Simulation summary

We ran DFT (r2SCAN) on CrPd4Au2 [P1] and found that its formation energy from the elements is -0.1 eV per atom.